Calculated properties

1. bare Ru(0001), surface Ru atom (bonded to H and 9 Ru; level with the adsorbate-free surface's top heavy atom; one of 4 alike) beside intact adsorbed Hf(NEt2)4, coverage 0.63 per nm²: r2SCAN on r2SCAN+rVV10 geometries Bader charge of Ru (ground state) -0.02 e, Bader charge of Ru (with the core hole, counting its charge) -0.29 e